Calculated properties

crystal	space group	system	method	remark	result
YAl₃N₄	No. 8	Nb-for-Y substitution, an ordered alloy, in the growth that favours it most, with chemical potentials relative to the elements of -1.64 eV for Nb and -2.89 eV for Y	r2SCAN with HSE06 band edges	the host itself is unstable; the chemical potentials are unsure; not checked against measurements	E_form at the VBM (q = +2) -5.20 eV; E_form at the VBM (q = +1) -2.49 eV; E_form at the VBM (q = 0) 0.69 eV; E_form at the VBM (q = -1) 4.56 eV; E_form at the VBM (q = -2) 8.81 eV; defect formation energy E^f for a mid-gap Fermi level -1.49 eV
gas-phase abstraction reaction of ScCl₃ with GeH₃ to give ScCl₂ and GeH₃Cl	-	-	CCSD(T)//ωB97X-D3(BJ)	the same calculation in ωB97M-V missed its lab check on transition metals' reaction enthalpies	enthalpy of reaction at 298 K 109.2 kJ/mol
amorphous Si₄O₅N₂ with one added W atom	-	charge +1, mean over cells	HSE06 on r2SCAN geometries	not checked against measurements; a learned potential made the glass	ΔE‡ for 10 Å migration from the lowest-energy site 3.56 eV
InGaZnO4 (R3m) with B on 11.1% of the In sites (1.4×10²¹ cm⁻³)	-	crystal with Ga and Zn in separate layers, periodic array of neutral dopants, at the undoped r2SCAN lattice, site symmetry m, no spin-orbit coupling	r2SCAN meta-GGA	not checked against measurements; another form is close in energy, and other methods may prefer it	free carriers per dopant in the host bands 0.00
amorphous In₂O₃ (a-In₂O₃)	-	In atom (bonded to 6 O; 3.79 Å from the defect) at an O vacancy holding one H (charge +1; as H on metal; the missing O was bonded to 4 In; nearest metals In at 2.1 Å, In at 2.1 Å, In at 2.4 Å, In at 2.5 Å and In at 3.5 Å)	LAK on r2SCAN geometries	such values missed their lab check, which had only other elements; a learned potential made the glass	¹¹⁵In NMR quadrupolar coupling parameter C_Q 169 MHz
Ga dangling bond (backed by three N) with Ge in place of the Ga near the interface of HfO2 on GaN(0001)	-	0.7 Å into the GaN from interface 1, the Ga face, (0001), of GaN against HfO2	HSE06 hybrid DFT	one site in one model	spin-only total magnetic moment of the supercell, charge state 0 0.00 Bohr magnetons; shortest bond length of the Ge atom, to N, charge state 0 2.039 Å; IAO atomic charge of Ge for the defect in charge state 0 0.64 e
AlSb	F-43m	recoiling Al atom, bonded to 4 Sb, 144-atom cell at 0 K, kicked about 3° off [110], 38° from pointing at a bonded neighbour, on a line that passes 0.2 Å from the Al atom 4.4 Å ahead, one trajectory after a recoil of 11.9 eV	PBEsol on r2SCAN geometries	not checked against measurements	maximum potential energy along the trajectory relative to the perfect crystal 8.37 eV
the reaction 1/3 [CuCl]3(g) + 1/4 Si2H6(g) → Cu(s) + 1/2 SiCl2(g) + 3/4 H2(g)	-	-	rev-vdW-DF2	this method missed its lab check, putting depositions too far uphill	ΔE_elec of reaction -0.36 eV; thermodynamic driving force as ΔG of reaction at 200 °C, each gas at 1 bar -0.75 eV; thermodynamic driving force as ΔG of reaction at 300 °C, each gas at 1 bar -0.82 eV; thermodynamic driving force as ΔG of reaction at 400 °C, each gas at 1 bar -0.90 eV
zinc-blende gallium arsenide	-	interstitial H atom paired with an O-for-As substitution, charge +1, spin 1/2, about Cs symmetry, nucleus: Ga with 4 As at 2.45 to 2.46 Å, 3.95 Å from the atom with the most spin	HSE06 hybrid DFT	this charge is never the stable one	local spin population from Voronoi analysis 0.022 electrons; s-projected spin magnetization within the atom's PAW sphere 0.006 electrons; l = 1 component of the spin population in the atom's PAW sphere 0.011 electrons; atomic d spin population ρ_d (PAW sphere) 0.003 electrons
ordered Hf₀.₅Zr₀.₅O₂	No. 7	Rh-for-Hf substitution, net spin 1 μB at charge -2 and 0 μB at charge -3, in a metastable form at charge -3	HSE06 hybrid DFT	-	offset ΔQ of the potential energy curve minima for charge states -2 and -3 4.10 amu^½ Å; largest atomic displacement between the -2 and -3 charge states 0.61 Å
cobalt	No. 194	step running along the [0001] direction on the (101̄0) facet, unreconstructed, terrace ending in a close pair of planes, one layer high, from the vicinal (3-1-20) surface with terraces 6.1 Å wide, second lowest-energy edge termination in PBEsol, whose least coordinated atom is Co with 5 neighbours	DFT (PBEsol)	the same calculation in r2SCAN+rVV10 missed its lab check	energy to form one repeat length of step edge 1116 meV; step energy per unit length 281.8 meV/Å
ZrF₄ + BCl₃ → ZrClF₃ + BCl₂F ligand-exchange transition state in the gas phase	-	singlet path, step 1 of 2	ωB97X-D3(BJ)	-	Zr-F internuclear distance for the bond broken in going from reactants to products 1.97 Å; zirconium-fluorine bond order from Mayer analysis for the bond that the reaction breaks 0.68; B-Cl internuclear distance for the bond broken in going from reactants to products 1.82 Å; boron-chlorine bond order from Mayer analysis for the bond that the reaction breaks 1.03; r(Zr–Cl) for the bond made in the reaction 2.81 Å; Mayer bond order for the zirconium–chlorine bond established in the course of the reaction 0.29